| Compound | Case | Method | Remark | Result |
|---|---|---|---|---|
| MoCl5 adsorbed on α-cristobalite SiO2(101) with 4.9 F per nm² | coverage 0.61 per nm², intact | r2SCAN+rVV10 | - | sum of the net atomic Bader charges over the adsorbate 0.03 e; ΔE_vac on adsorption -0.32 eV; adsorbate spin magnetic moment from Hirshfeld partitioning (absolute value) 0.99 Bohr magnetons |
| SiMe3Cl adsorbed on GaAs(100)-(2×2), ending in As dimers with one H each | molecularly adsorbed at 0.78 per nm² | r2SCAN+rVV10 | - | sum of the net atomic Bader charges over the adsorbate -0.02 e; ΔE_vac on adsorption -0.52 eV |
| MgCp2 adsorbed on a free monolayer of WS2 | molecularly adsorbed at 0.72 per nm² | r2SCAN+rVV10 | - | sum of the net atomic Bader charges over the adsorbate 0.04 e; ΔE_vac on adsorption -0.20 eV |
| atomic Cl adsorbate on the Si termination of CoSi2(111) after preadsorption of CO to a surface density of 3.6 per nm² | slab area 1.12 × 10⁻¹⁴ cm² per cell | rev-vdW-DF2 | - | Bader net charge Q_ads -0.73 e; work function change upon adsorption, ΔΦ 0.21 eV; highest adsorbate normal-mode frequency (harmonic approximation) 309 cm^-1 |
| MoCl5 on unpassivated, bare Ti(0001) | molecularly adsorbed at 0.84 per nm² | r2SCAN+rVV10 | the slab's magnetism is unchecked; the slab's magnetism is probably much exaggerated; at best metastable, as a reacted form is lower in r2SCAN+rVV10; some Bader basins are ill defined | sum of the net atomic Bader charges over the adsorbate -3.11 e |
| atomic H adsorbed on Ir(111) precovered with 2.5 hfac per nm² | 1.61 nm² cell, hfac: hexafluoroacetylacetonate | rev-vdW-DF2 | - | Bader net charge Q_ads -0.04 e; work function change upon adsorption, ΔΦ 0.00 eV; highest adsorbate normal-mode frequency (harmonic approximation) 2164 cm^-1 |
| Si2H6 adsorbed on the Si-terminated TaSi2(10-12) surface precovered with 11.8 Si atoms/nm² | slab area 1.53 × 10⁻¹⁴ cm² per cell | rev-vdW-DF2 | - | Bader net charge Q_ads -0.05 e; work function change upon adsorption, ΔΦ -0.03 eV; highest adsorbate normal-mode frequency (harmonic approximation) 2158 cm^-1 |
| TMGa adsorbed on the clean Ru(10-10) surface | molecularly adsorbed at 1.09 per nm² | r2SCAN+rVV10 | at best metastable, as a reacted form is lower in r2SCAN+rVV10 | sum of the net atomic Bader charges over the adsorbate 0.05 e; adsorption-induced work function change -1.15 eV |